compound & symmetry & system & functional & remark & result \\
\hline
tin cadmium selenide SnCdSe$_{2}$ & P4/mmm, tetragonal & Ga$_{\mathrm{Cd}}$ center, 1 in 8 & DFT-PBEsol & doubtful & substitution energy 0.07 eV \\
δ-molybdenum mononitride & P6$_{3}$mc, hexagonal & O$_{\mathrm{N}}$ center (site 2 of 2), 4.17% O & DFT-PBE & - & unit cell dimension a 5.745 angstrom; c 5.680 angstrom; mean distance between the dopant and its 6 nearest neighbours 2.247 angstrom; change in cell volume per atom 0.099 % \\
intermetallic TiCu(100) & Pnma, orthorhombic & 7.8 Å film & PET-OMAD-S (machine-learned potential) & - & surface energy σ 1.96 J/m² \\
NbSTe & R3m, rhombohedral & - & optB86b-vdW & doubtful: it includes the strain energy of another functional's geometry & ΔE$_{f}$ -0.81 eV per atom \\
niobium tungsten molybdenum sulfide NbW$_{2}$MoS$_{8}$ & P$\bar{6}$m2, hexagonal & W$_{\mathrm{i}}^{0}$ center, 36-atom cell, from the pure elements & optB86b-vdW & doubtful: it includes the strain energy of another functional's geometry & E$_{form}$ 3.20 eV \\
intermetallic Sr$_{4}$Li$_{4}$Al$_{3}$Sn & P3m1, trigonal & - & LAK & doubtful: it includes the strain energy of another functional's geometry & ΔE$_{f}$ -0.16 eV per atom \\
zirconium silicon telluride & P4/nmm, tetragonal & Se$_{\mathrm{Te}}$ center, 1 in 16 & r²SCAN+rVV10 & doubtful: it includes the strain energy of another functional's geometry & substitution energy -0.85 eV \\
B3 aluminum arsenide(110) & - & 18.1 Å film & MACE-MPA-0 (machine-learned potential) & - & surface energy σ 0.65 J/m² \\
delafossite AgRhO$_{2}$(11$\bar{2}$0) & R$\bar{3}$m, rhombohedral & 6.2 Å film & DFT-PBE & - & CBM depth below vacuum 4.34 eV \\
HInO2 & Pmn21 & (100) surface, 11.7 Å film & DFT-r2SCAN & - & surface energy σ 1.41 J/m² \\
intermetallic TiMoAl$_{6}$(010) & C2/m, monoclinic & 7.6 Å film & DFT-PBE & - & surface energy σ 1.83 J/m² \\
ordered Mg$_{0.5}$Hg$_{0.5}$S & R3m, rhombohedral & under +1.5% of biaxial strain in the (0001) plane ({111} on the underlying cubic axes) & HSE06@PBE & - & calculated maximum bandgap in the neighbourhood of the Fermi energy 1.639 eV; calculated ε(lowest unoccupied) − ε(highest occupied) 1.639 eV \\
indium aluminum phosphide In$_{2}$AlP$_{3}$ & Cc, monoclinic & (010) surface, 7.0 Å film & PET-OMAD-S (machine-learned potential) & - & surface energy σ 0.69 J/m² \\
LaSb2 & Cmce & neutral La vacancy, 24-atom cell & DFT-PBE & - & mean outward relaxation of the nearest neighbours around the defect -0.010 angstrom; maximum atomic displacement in the host lattice 0.953 angstrom \\
monoclinic indium germanate(110) & - & 10.5 Å film & DFT (LDA) & - & ionization potential (IP) 7.69 eV \\
Sn2Ge3Se2S3 & Cm & - & SevenNet-l3i5 (machine-learned potential) & - & isotropic shear modulus μ (Hill approximation) 9.18 GPa; E$_{Hill}$ 24.23 GPa; largest normal-mode wavenumber at the simulation cell's Brillouin-zone center 245.5 cm^-1; ν$_{H}$ 0.320; longitudinal sound velocity v$_{l}$ (polycrystalline) 2.737 km s⁻¹; polycrystalline transverse sound velocity 1.409 km s⁻¹ \\